formula; case; method; remark; result
amorphous In-Ga-Zn oxide (In:Ga:Zn = 3:1:2); "O atom (bonded to 3 In and 1 Zn; 2.90 Å from the defect) at an O vacancy holding one H (charge -1; as H on metal; the missing O was bonded to 2 In and 2 Zn; nearest metals In at 1.3 Å, In at 1.7 Å, In at 2.8 Å, Zn at 3.8 Å and Ga at 3.8 Å)"; LAK on r2SCAN geometries; "such values missed their lab check; a learned potential made the glass; metals trap two of the electrons, and in HSE06 such forms are almost never as stable as charge +1; the sign means little, as η is near 1"; C_Q(¹⁷O) 3.10 MHz
amorphous InGaZnO4 cooled from the melt at 270 K/ps; O atom (bonded to 2 Ga and 1 Zn at 1.83 to 2.02 Å), defect-free, quenched sample 7; r²SCAN; "such values missed their lab check; a learned potential made the glass"; "C_Q(¹⁷O) 4.66 MHz; asymmetry parameter η of the electric field gradient tensor 0.36"
amorphous In-Zn oxide (In:Zn = 2:1); "O atom (bonded to 3 In; 2.52 Å from the defect) at interstitial H (charge -1; as H on metal; nearest metals In at 1.9 Å, In at 1.9 Å, In at 3.0 Å, In at 3.1 Å and In at 3.4 Å)"; r²SCAN; "such values missed their lab check; a learned potential made the glass; the structure isn't a minimum in HSE06; usually not the lowest form at this charge"; "C_Q(¹⁷O) 3.62 MHz; asymmetry parameter η of the electric field gradient tensor 0.16"
amorphous indium-gallium oxide (1:2 In:Ga); "O atom (bonded to 4 Ga; 3.54 Å from the defect) at interstitial H (charge -1; as a hydroxyl; nearest metals Ga at 2.4 Å, In at 2.5 Å, In at 2.8 Å, Ga at 2.9 Å and Ga at 3.0 Å)"; r²SCAN; "such values missed their lab check; a learned potential made the glass; it may ionize in a larger cell; metals trap two of the electrons, and in HSE06 such forms are almost never as stable as charge +1"; "C_Q(¹⁷O) 1.93 MHz; asymmetry parameter η of the electric field gradient tensor 0.64"
amorphous indium gallium zinc oxide with an atomic ratio of In:Ga:Zn = 1:1:2; "O atom (bonded to 2 In and 1 Zn; 3.36 Å from the defect) at interstitial H (charge -1; as a hydroxyl; nearest metals Ga at 2.3 Å, Zn at 2.4 Å, Zn at 2.5 Å, Ga at 2.6 Å and In at 2.8 Å)"; LAK on r2SCAN geometries; "such values missed their lab check; a learned potential made the glass; metals trap two of the electrons, and in HSE06 such forms are almost never as stable as charge +1; includes a lasting rearrangement of the glass"; C_Q(¹⁷O) 3.71 MHz
amorphous indium gallium zinc oxide with an atomic ratio of In:Ga:Zn = 2:1:1; "O atom (bonded to 3 In and 1 Ga; 3.54 Å from the defect) at interstitial H (charge -1; as a hydroxyl; nearest metals In at 2.5 Å, In at 2.7 Å, Zn at 2.8 Å, Zn at 2.8 Å and In at 2.9 Å)"; LAK on r2SCAN geometries; "such values missed their lab check; a learned potential made the glass; the structure isn't a minimum in HSE06; metals trap two of the electrons, and in HSE06 such forms are almost never as stable as charge +1; includes a lasting rearrangement of the glass"; C_Q(¹⁷O) 2.70 MHz
amorphous indium gallium zinc oxide with an atomic ratio of In:Ga:Zn = 3:1:1; "O atom (neighbours In at 2.15 Å (which has 5 O), In at 2.25 Å (6 O), In at 2.27 Å (6 O), In at 2.52 Å (6 O); 2.76 Å from the defect) at interstitial H (charge -1; as H on metal; nearest metals Zn at 1.7 Å, In at 1.9 Å, In at 3.0 Å, In at 3.3 Å and Ga at 3.4 Å)"; r²SCAN; "such values missed their lab check; a learned potential made the glass; usually not the lowest form at this charge"; "C_Q(¹⁷O) 3.23 MHz; asymmetry parameter η of the electric field gradient tensor 0.30"
amorphous In-Ga-Zn oxide (In:Ga:Zn = 2:2:1); "O atom (bonded to 1 In, 1 Ga and 1 Zn; 3.25 Å from the defect) at interstitial H (charge -1; as a hydroxyl; nearest metals In at 2.6 Å, In at 2.6 Å, In at 2.7 Å, Ga at 2.8 Å and In at 2.8 Å)"; HSE06 on r2SCAN geometries; "such values missed their lab check; a learned potential made the glass; it may ionize in a larger cell; metals trap two of the electrons, and in HSE06 such forms are almost never as stable as charge +1"; C_Q(¹⁷O) 4.28 MHz
amorphous indium-zinc oxide (1:1 In:Zn); "O atom (bonded to 3 In and 1 Zn; 2.80 Å from the defect) at an O vacancy (charge +2; the missing O was bonded to 2 In and 1 Zn; nearest metals In at 2.0 Å, In at 2.1 Å, Zn at 2.8 Å, Zn at 3.3 Å and Zn at 3.5 Å)"; HSE06 on r2SCAN geometries; "such values missed their lab check; a learned potential made the glass"; C_Q(¹⁷O) 4.21 MHz
amorphous In-Ga-Zn oxide (In:Ga:Zn = 4:1:1); O atom (bonded to 4 In at 2.16 to 2.28 Å), defect-free, quenched sample 2; HSE06 on r2SCAN geometries; "such values missed their lab check; a learned potential made the glass"; C_Q(¹⁷O) 2.81 MHz
amorphous indium gallium zinc oxide with an atomic ratio of In:Ga:Zn = 1:2:1; "O atom (bonded to 1 Ga and 3 Zn; 2.79 Å from the defect) at interstitial H (charge -1; as H on metal; nearest metals Zn at 1.7 Å, Ga at 1.9 Å, Zn at 2.6 Å, Ga at 2.9 Å and In at 3.0 Å)"; LAK on r2SCAN geometries; "such values missed their lab check; a learned potential made the glass; usually not the lowest form at this charge; includes a lasting rearrangement of the glass"; C_Q(¹⁷O) 1.91 MHz
amorphous indium gallium zinc oxide with an atomic ratio of In:Ga:Zn = 10:1:1; "O atom (bonded to 3 In; 2.51 Å from the defect) (the higher in coupling of 2 such) at an O vacancy holding two H (charge 0; as two H on metals; the missing O was bonded to 3 In; nearest metals In at 1.7 Å, In at 2.3 Å, In at 2.3 Å, In at 3.1 Å and In at 3.6 Å)"; LAK on r2SCAN geometries; "such values missed their lab check; a learned potential made the glass"; C_Q(¹⁷O) 4.37 MHz
amorphous indium gallium zinc oxide with an atomic ratio of In:Ga:Zn = 4:2:3; "O atom (bonded to 1 In, 1 Ga and 2 Zn; 3.92 Å from the defect) at an O vacancy (charge +2; the missing O was bonded to 1 Ga and 2 Zn; nearest metals Zn at 2.0 Å, Ga at 2.1 Å, Zn at 2.3 Å, In at 3.5 Å and Ga at 3.6 Å)"; r²SCAN; "such values missed their lab check; a learned potential made the glass"; "C_Q(¹⁷O) -2.63 MHz; asymmetry parameter η of the electric field gradient tensor 0.28"
amorphous indium gallium zinc oxide with an atomic ratio of In:Ga:Zn = 3:2:1; "O atom (neighbours Ga at 1.80 Å (which has 4 O), In at 2.13 Å (6 O), In at 2.23 Å (5 O), Zn at 2.36 Å (4 O); 2.6 Å from the defect) at an O vacancy holding two H (charge 0; as two H on metals; the missing O was bonded to 2 In and 1 Zn; nearest metals In at 2.0 Å, Zn at 2.3 Å, In at 2.4 Å, Ga at 2.8 Å and Ga at 3.4 Å)"; LAK on r2SCAN geometries; "such values missed their lab check; a learned potential made the glass"; "C_Q(¹⁷O) -3.39 MHz; asymmetry parameter η of the electric field gradient tensor 0.67"
amorphous In-Ga-Zn oxide (In:Ga:Zn = 5:1:6); "O atom (bonded to 3 In and 1 Zn; to 3 In without the defect; 3.92 Å from the defect) at interstitial H (charge -1; as a hydroxyl; nearest metals Zn at 2.4 Å, Zn at 2.5 Å, In at 2.7 Å, Zn at 2.9 Å and Zn at 3.3 Å)"; r²SCAN; "such values missed their lab check; a learned potential made the glass; it may ionize in a larger cell; metals trap two of the electrons, and in HSE06 such forms are almost never as stable as charge +1"; "C_Q(¹⁷O) 2.14 MHz; asymmetry parameter η of the electric field gradient tensor 0.76"
amorphous Ga-Zn oxide (Ga:Zn = 2:1); "O atom (bonded to 2 Ga and 1 Zn; 3.79 Å from the defect) at interstitial H (charge +1; as a hydroxyl; nearest metals Zn at 2.3 Å, Ga at 2.4 Å, Zn at 2.6 Å, Zn at 2.8 Å and Ga at 3.1 Å)"; HSE06 on r2SCAN geometries; "such values missed their lab check; a learned potential made the glass"; C_Q(¹⁷O) 4.19 MHz